crystal, symmetry, theory, calculated direct band gap [eV]
Ca2PI, R-3m, GGA-PBEsol, 1.758